Computed values

| Formula | Case | Functional | Remark | log10(R_Mo(110)/R_SiO2) for uptake at 250 °C | log10(R_Mo(110)/R_SiO2) for uptake at 400 °C | log10(R_Mo(110)/R_SiO2) for uptake at 550 °C |
|---|---|---|---|---|---|---|
| clean molybdenum (110) versus OH-terminated amorphous SiO2 (4.1 OH/nm²) | initial uptake of TaCl5 after the inhibitor aniline (100 Pa; a full layer wherever it stays), precursor pressure at the surface 10 Pa | transition-state theory on optB88-vdW//r2SCAN+rVV10 (no better than guessing on published processes) | r2SCAN+rVV10 missed its lab check on sticking probabilities; first steps on ideal surfaces, not a film's selectivity; one patch of a glass that a learned potential made; the slab has a lower form; this approach missed its lab check on selectivity | -5.8 | -5.5 | -5.1 |